Computed values

Nb_Si in NiSi(111) (Ni/Si-terminated, site depth 4.9 Å) (cell edges b₀ < a₀ < c₀) was studied in rev-vdW-DF2 (remark: this method missed its lab check on pure metals), where its formation energy of substitutional Nb on the Si site (referenced to the elemental solids) equals 1.66 eV.